First-principles data

SCAN run on Be2Si2C3 in P-4m2 finished: cell volume per atom = 8.8 Å³/atom
r2SCAN+rVV10 run on Nb2WMo2O14 in C2/m finished: cell volume per atom = 14.3 Å³/atom
r2SCAN run on MgTiOsIr in F-43m finished: bulk modulus = 213 GPa
r2SCAN run on Ti2VPbSnC2 in P3m1 finished: cell volume per atom = 15.5 Å³/atom